r²SCAN run on SnO2:Br (P42/mnm, 1.04% of O sites, [Br] = 5.7×10²⁰ cm⁻³), periodically arranged neutral dopants, cell fixed to the undoped r2SCAN one, site point group mm2, spin-orbit interaction omitted (remark: the same calculation in HSE06 missed its lab check; another form is close in energy, and other methods may prefer it) finished: m*_opt ∥ c (undoped host, rigid bands, same n) = 0.303 m_0, optical effective mass normal to c of the undoped host at the same electron density in the rigid-band approximation = 0.369 m_0
rev-vdW-DF2 on r2SCAN+rVV10 geometries run on amorphous-phase La2Si2O7, one H2 molecule, lowest-energy site in one cell, centered 2.7 Å from the nearest atom of the pristine glass, shortest contact H–O 2.48 Å (remark: not checked against measurements; a learned potential made the glass) finished: E(host + dissolved gas) − E(host) − E(free gas) = -0.08 eV